First-principles data

When Ag(111) + 6.9 H/nm² (adsorbed on the bare surface) (0.86 nm² cell) is calculated with r2SCAN+rVV10 (remark: from a provisional projection), the avg. ICOHP (Ag–Ag back bonds, intact), before modification, surface Ag binding 2 added H is -0.62 eV and the back-bond strength as mean ICOHP after modification, intact Ag–Ag bonds of surface Ag bonded to 2 added H is -0.53 eV.